Task: estimate the TASK result for O vacancy with 2 added H atoms near the amorphous SiO₂/amorphous InGaZnO₄ interface (6.4 Å deep in a-InGaZnO₄, measured from interface 1) (remark: one site in one model; a metastable level in HSE06; the glass itself may hold the carrier; the passivant doesn't stay bonded at the defect; an unsure charge correction; its depth differs with its charge; the same calculation in HSE06 missed its lab check).
Answer: (+3/+2) charge transition level above the a-InGaZnO₄ VBM 0.47 eV

Task: estimate the HISS result for an O vacancy with added S near the interface of amorphous HfO2 on amorphous InGaZnO4 (0.8 Å into the amorphous InGaZnO4 from interface 1) (remark: one site in one model; a metastable level in HSE06; includes a wider rearrangement of the stack; the same calculation in HSE06 missed its lab check).
Answer: (+3/+2) charge transition level above the a-InGaZnO₄ VBM 1.83 eV and (+1/0) charge transition level above the a-InGaZnO₄ VBM 2.41 eV